Compound, Symmetry, Case, Method, Remark, Semilocal IP [eV], Semi-local DFT electron affinity (EA) [eV]
Cs6Li5AlAs2Te2Se2, Pccm, (010) surface, r2SCAN+rVV10, -, 1.73, -0.16
KBa3(CN2)(N3)F4, Cmme, (001) facet, r2SCAN+rVV10, -, 2.23, -1.16
LaAcN2, Cm, "(10-1) facet, atoms: as cut", r2SCAN+rVV10, -, 2.90, 2.04
LuBiO4, P4/nbm, (111) facet, r2SCAN+rVV10, a learned potential puts a cut that couldn't be used 0.12 J/m² lower, 7.32, 6.11
Al2S3, C2/m, (100) surface, r²SCAN, -, 6.41, 4.28
Li2VF6, P-1, (001) facet, r2SCAN+rVV10, -, 7.61, 7.23
HgIn2SiSe4S2, P-4, (001) facet, r2SCAN+rVV10, -, 6.37, 5.30
AlTi4Ge2AsO16, Pmma, "(001) facet, against: TiO2", r2SCAN+rVV10, -, 7.92, 6.28
CsPb5ScO12, C2/m, (101) facet, r2SCAN+rVV10, -, 6.44, 5.30
Cs2MgGeSe4, P42/nnm, (201) facet, r2SCAN+rVV10, about 0.3 eV more on a face of like energy, 4.49, 3.42
Ca2NF, I41/amd, (101) facet, r²SCAN, about 0.7 eV more on a face of like energy, 2.13, -0.08
CsMg2SbTe, P-3m1, (01-12) facet, r2SCAN+rVV10, -, 3.38, 2.18
BSe, R-3m, (0001) facet, r2SCAN+rVV10, -, 4.76, 2.92
BiF5, Cmc21, (010) facet, r2SCAN+rVV10, the crystal distorts in a learned potential, 10.55, 8.85
Pb4ZrTiO12, Cmmm, (100) facet, r2SCAN+rVV10, -, 7.66, 6.39
wurtzite MgTe, -, (10-10) facet, r²SCAN, -, 6.20, 3.04